{"compound": "SiH(NMe2)3 adsorbed on bare monoclinic HfO2(001)", "system": "coverage 0.95 per nm², reacted: split into SiC4H13N2 (on Hf and O) and C2H6N (on Hf), 1 Si-N bond opened", "method": "rev-vdW-DF2//r²SCAN+rVV10", "remark": "not checked against measurements; the surface is metastable, as it has a lower form; other products may be lower", "reactive adsorption energy E_ads vs. gas-phase adsorbate (more negative = stronger binding) [eV]": -2.87}